compound, system, functional, remark, result
"hydroxylated monoclinic HfO2(-111), with 2.3 terminal OH and 2.3 bridging OH per nm²", "band of the antisymmetric Hf-O stretch of O bonded to three Hf (mixed with the antisymmetric Hf-O stretch of O bonded to two Hf; skeletal bend at Hf bonded to seven O; one mode per cell) at the reacting site after the step (O)2HfCl2* + H2O → (O)2HfCl(OH)* + HCl (earlier: HfCl4 binds at O-H and loses Cl as HCl, then the grafted group loses Cl as HCl to another O-H), 1.3 nm² cell", rev-vdW-DF2, such values missed their lab check in r2SCAN+rVV10; the product may have lower forms, harmonic vibrational wavenumber ν̃ 822 cm^-1
a-TiSi2O6, "one He atom, min.-energy site, 1 cell, d(center–nearest atom) = 2.76 Å in pristine glass, min. contact d(He···O) = 2.84 Å", r2SCAN+rVV10, not checked against measurements; a learned potential made the glass; bonds of the glass change; counted from a lower form of the glass, "E_sol (vs. free gas, < 0 if bound) -0.04 eV; zero-point energy (ZPE) contribution to the energy of solution 0.02 eV"